With HSE, we obtain for tetragonal As₂BaMn₂O (space group P4/mmm, #123) (spins up-up-down) a net spin moment of 0.44 μ_B/atom.

Calculations on CaCuAuSn2 (space group P2/c) with r²SCAN+D3(BJ) yield an electronic density of states near the Fermi level (within about 0.4 eV) of 0.367 states/eV per atom.

With HSE, we obtain for trigonal Al₄Au₃Co (space group P-3m1, #164) (on the lattice of CoAu3Sn4) a computed VBM–CBM gap of 0.00 eV.

Calculations on NaRhS2 (space group R3m) with PET-OMAD-S (machine-learned potential) (remark: without LO-TO splitting) yield a highest Γ-point phonon frequency of 349 1/cm.

Calculations on orthorhombic Au₃W (space group Pmmn, #59) (+1.5% uniaxial strain along [010]) with GGA-PBEsol yield a computed VBM–CBM gap of 0.00 eV.

With PET-OMAD-S (machine-learned potential), we obtain for orthorhombic Ba₂CuO₃ (space group Immm, #71) (-1.2% uniaxial strain along [010]) a V/N of 16.6 A^3/atom.

Calculations on orthorhombic B₆Mn₂Y (space group Immm, #71) with BLYP yield an electronic density of states near the Fermi level (within about 0.2 eV) of 0.449 states/eV per atom, a spin polarization ratio near the Fermi energy of -6.78 % and a largest on-site spin moment of 0.828 Bohr magnetons.

Calculations on zinc-blende magnesium selenide (+1.5% biaxial strain in the (001) plane) with DFT-LDA yield a strain energy of 1.421 meV/atom and an average in-plane stress (tensile positive) of 0.586 GPa.